First-principles data

dissociation of gaseous As(OH)2 into As(OH) and OH | PBE0-D3(BJ)//ωB97X-D3(BJ) (remark: not checked against measurements) | bond dissociation energy at 0 K: 3.46 eV
the gas-phase dissociation Mg(OAc)2 → Mg(OAc) + OAc | ωB97M-V//ωB97X-D3(BJ) (remark: not checked against measurements) | bond dissociation energy at 0 K: 5.68 eV
gas-phase TaCl5(C2H4) fragmenting into TaCl4(C2H4) and atomic chlorine | r²SCAN-D4//ωB97X-D3(BJ) (remark: not checked against measurements) | bond dissociation energy at 0 K: 3.48 eV
gas-phase dissociation GaMe(O2CH) → GaMe + O2CH | r²SCAN-D4//ωB97X-D3(BJ) (remark: not checked against measurements) | bond dissociation energy at 0 K: 3.13 eV
gas-phase dissociation RhCp(CO)(NMe3) → Rh(CO)(NMe3) + Cp | r²SCAN-D4//ωB97X-D3(BJ) (remark: not checked against measurements) | bond dissociation energy at 0 K: 3.01 eV
gas-phase SiHF2Br fragmenting into SiF2Br and atomic hydrogen | r²SCAN-D4//ωB97X-D3(BJ) (remark: not checked against measurements) | bond dissociation energy at 0 K: 3.85 eV
the gas-phase dissociation AcOH → CH3CO + OH, parent molecule: acetic acid | r²SCAN-D4//ωB97X-D3(BJ) (remark: not checked against measurements) | bond dissociation energy at 0 K: 4.53 eV
gas-phase RhCl(OH) fragmenting into Rh(OH) and atomic chlorine | CCSD(T)//ωB97X-D3(BJ) (remark: not checked against measurements) | bond dissociation energy at 0 K: 3.53 eV
gas-phase LuOF fragmenting into LuF and atomic oxygen | r²SCAN-D4//ωB97X-D3(BJ) (remark: not checked against measurements) | bond dissociation energy at 0 K: 5.66 eV
gas-phase dissociation BCl2(acac) → BCl(acac) + Cl, acac: acetylacetonato | B2GP-PLYP-D3(BJ)//ωB97X-D3(BJ) (remark: not checked against measurements) | bond dissociation energy at 0 K: 3.34 eV
gas-phase dissociation Hf(NH2)2(NMe2) → Hf(NH2)(NMe2) + NH2 | CCSD(T)//ωB97X-D3(BJ) (remark: not checked against measurements) | bond dissociation energy at 0 K: 4.17 eV
gas-phase NiF3 fragmenting into NiF2 and atomic fluorine | PBE0-D3(BJ)//ωB97X-D3(BJ) (remark: not checked against measurements) | bond dissociation energy at 0 K: 1.94 eV
dissociation of gaseous GaH(NH3) into GaH and NH3 | ωB97M-V//ωB97X-D3(BJ) (remark: not checked against measurements) | bond dissociation energy at 0 K: 0.37 eV
gas-phase IrClBr3 fragmenting into IrBr3 and atomic chlorine | ωB97M-V//ωB97X-D3(BJ) (remark: not checked against measurements; a ground state's spin is unsure) | bond dissociation energy at 0 K: 2.21 eV
the gas-phase dissociation Si(OMe)3(OCH2CF3) → Si(OMe)3 + OCH2CF3 | ωB97M-V//ωB97X-D3(BJ) (remark: not checked against measurements) | bond dissociation energy at 0 K: 5.48 eV
gas-phase dissociation ZnMePh → ZnPh + CH3 | B2GP-PLYP-D3(BJ)//ωB97X-D3(BJ) (remark: not checked against measurements) | bond dissociation energy at 0 K: 3.08 eV
gas-phase C2F fragmenting into CF and atomic carbon, parent molecule: fluoroethynyl radical | ωB97M-V//ωB97X-D3(BJ) (remark: not checked against measurements) | bond dissociation energy at 0 K: 5.26 eV
gas-phase dissociation SnMe3(NH2) → SnMe2(NH2) + CH3 | CCSD(T)//ωB97X-D3(BJ) (remark: not checked against measurements) | bond dissociation energy at 0 K: 2.90 eV
gas-phase VOCl3 fragmenting into VCl3 and atomic oxygen | CCSD(T)//ωB97X-D3(BJ) (remark: not checked against measurements; some of this molecule's thresholds have a large triples correction) | bond dissociation energy at 0 K: 6.02 eV
gas-phase dissociation Y(EtCp)2 → Y(EtCp) + EtCp | PBE0-D3(BJ)//ωB97X-D3(BJ) (remark: not checked against measurements; a ground state's spin is unsure) | bond dissociation energy at 0 K: 4.21 eV
gas-phase MoO2Cl2(OH2) fragmenting into MoOCl2(OH2) and atomic oxygen | B2GP-PLYP-D3(BJ)//ωB97X-D3(BJ) (remark: not checked against measurements) | bond dissociation energy at 0 K: 6.02 eV
the gas-phase dissociation SnMe(OMe) → Sn(OMe) + CH3 | r²SCAN-D4//ωB97X-D3(BJ) (remark: not checked against measurements) | bond dissociation energy at 0 K: 2.29 eV
gas-phase dissociation Rh(C5Me5)(C2H4) → Rh(C2H4) + C5Me5 | PBE0-D3(BJ)//ωB97X-D3(BJ) (remark: not checked against measurements) | bond dissociation energy at 0 K: 3.13 eV
the gas-phase dissociation AsH2(vinyl) → AsH(vinyl) + H | CCSD(T)//ωB97X-D3(BJ) (remark: not checked against measurements) | bond dissociation energy at 0 K: 2.96 eV
gas-phase dissociation SeH(NEtMe) → SeH + NEtMe | CCSD(T)//ωB97X-D3(BJ) (remark: not checked against measurements) | bond dissociation energy at 0 K: 2.04 eV
gas-phase dissociation WO2(OMe)2 → WO2(OMe) + OCH3 | ωB97M-V//ωB97X-D3(BJ) (remark: not checked against measurements) | bond dissociation energy at 0 K: 4.53 eV
gas-phase dissociation SiI(OMe)2 → Si(OMe)2 + I | CCSD(T)//ωB97X-D3(BJ) (remark: not checked against measurements) | bond dissociation energy at 0 K: 1.21 eV
gas-phase dissociation TiCl3(OtBu) → TiCl2(OtBu) + Cl | ωB97M-V//ωB97X-D3(BJ) (remark: not checked against measurements) | bond dissociation energy at 0 K: 3.83 eV
gas-phase dissociation SiMe(NH2) → Si(NH2) + CH3 | PBE0-D3(BJ)//ωB97X-D3(BJ) (remark: not checked against measurements) | bond dissociation energy at 0 K: 3.01 eV
gas-phase dissociation nBuSH → CH3CH2CH2CHSH + H, parent molecule: 1-butanethiol | B2GP-PLYP-D3(BJ)//ωB97X-D3(BJ) (remark: not checked against measurements) | bond dissociation energy at 0 K: 3.88 eV
dissociation of gaseous Y(OH)3 into Y(OH)2 and OH | ωB97M-V//ωB97X-D3(BJ) (remark: not checked against measurements) | bond dissociation energy at 0 K: 5.35 eV
the gas-phase dissociation SeMe(CF3) → Se(CF3) + CH3 | B2GP-PLYP-D3(BJ)//ωB97X-D3(BJ) (remark: not checked against measurements) | bond dissociation energy at 0 K: 2.74 eV